Formula & Functional & q(Mo) (Hirshfeld, reactant 1) [e] & Length of the reacting Si–Si bond in the second reactant [angstrom] & Mayer bond order of the reacting Si–Si bond in the second reactant & Second reactant's Hirshfeld charge on the reaction-site silicon atom [e] \\
\hline
addition reaction MoOCl$_{3}$ + Si$_{2}$H$_{6}$ → Mo(SiH$_{3}$O)(SiH$_{3}$)Cl$_{3}$ in the gas phase & ωB97X-D3(BJ) & 0.76 & 2.33 & 0.95 & 0.2 \\